Calculated properties

Calculations on the reaction O-H* + FeCp2 → O-Fe(C5H5)* + CpH (first ligand exchange) on α-cristobalite SiO2(101) with 4.9 Q3 silanols (single Si-OH) per nm² (surface supercell of 1.63 nm²) with r2SCAN+rVV10 yield a zero-point correction to E_ads before reaction of 0.01 eV and a zero-point correction to ΔE_rxn, from the separated reactants to the separated products of -0.09 eV.